DFT results

## Lu5Ni13 (R-3m)
GGA-PBE results
magnetic moment per atom: 0.06 μ_B/atom

## CuZnTi2O6 (Pc)
r2SCAN+U results
volumetric mass density: 5.20 g/cm^3

## Tl2CdO2 (P-3m1)
r2SCAN+rVV10 results
magnetic moment per atom: 0.00 μ_B/atom

## Rb2PtCl6 (Fm-3m)
DD-r2SCANH with spin-orbit coupling results
computed E_gap: 4.45 eV